Simulation summary

Within r2SCAN meta-GGA, RhSn2 in Fm-3m (-1% biaxial strain in the (001) plane) is found to have a mean density of states in a window of roughly ±0.2 eV centred on E_F of 0.356 states/eV per atom, an average Fermi velocity of 8.967 10⁵ m/s, a ΔE vs. the undeformed cell of 1.871 meV per atom and an average in-plane normal stress (+ tensile, − compressive) of -1.510 GPa.
CGeSi4 in P3m1, #156 was studied in r2SCAN meta-GGA, where its lowest zone-center optical phonon frequency (negative if imaginary) equals 70.85 cm⁻¹.
Within DFT (PBEsol), AlCaHfPt2 in I-4m2, #119 is found to have a bulk resistivity at room temperature of 40.5 uOhm cm.
Within WC, F6GaY in Fm-3m, #225 is found to have a computed minimum direct energy gap of 6.838 eV.
Within optB86b-vdW, Ti2PtAg in P4/mmm is found to have a volume per atom of 15.8 Å³ per atom.
BaZn2SiGe in Imm2 was studied in PET-MAD-S 1.6 (machine-learned potential), where its volume per atom equals 21.1 Å³ per atom.
In the lab, unstrained MgSe (rock salt, Fm-3m) shows a refractive index of 2.44 (at 589 nm). In the lab, unstrained MgSe (rock-salt, Fm-3m) shows an electronic permittivity of 5.95. wurtzite MgSe (biaxially strained by +0.75% in the (11-20) plane) was studied in r2SCAN meta-GGA, where its lowest zone-center optical phonon frequency (negative if imaginary) equals 59.96 cm⁻¹, its one-third of the trace of the high-frequency dielectric tensor equals 4.234 and its mean long-wavelength refractive index equals 2.058.
Within r2SCAN+rVV10, LiSeTeY in P3m1, #156 (with the lattice vectors of LiScSeTe) is found to have a computed minimum direct energy gap of 2.621 eV.
SrAl2SnO6 in R3 was studied in r2SCAN meta-GGA, where its effective mass of electrons equals 0.40 mₑ.
WRu5Al4 in P4/mmm was studied in DFT-LDA, where its mean density of states in a window of roughly ±0.2 eV centred on E_F equals 0.744 states/eV per atom.
Within r2SCAN meta-GGA, Ca3Se2Te in P-3m1, #164 is found to have a m_h* (harmonic average over directions) of 0.448 mₑ.
Within HSE06 hybrid DFT, AlBiO3 in Cm, #8 (with the lattice vectors of BiGaO3) is found to have a nearest-neighbor distance averaged over all atoms of 1.917 Å and an avg. NN distance at the Al site (5 neighbors) of 1.909 Å.
Within vdW-DF3-opt1, B2S6SiSr in P1, #1 (with the lattice vectors of BaB2SiS6) is found to have a computed minimum direct energy gap of 2.784 eV.
AlBi2Tl in I-42d, #122 was studied in HSE03, where its mean density of states in a window of roughly ±0.2 eV centred on E_F equals 0.057 states/eV per atom.
GeInSbSe4 in R3m, #160 was studied in r2SCAN+rVV10 (remark: without LO-TO splitting), where its highest phonon wavenumber at q = 0 (without LO–TO splitting) equals 220 cm⁻¹.
Within DFT (PBEsol), Cd7Se6Te in R3m, #160 is found to have a B_0 of 50 GPa.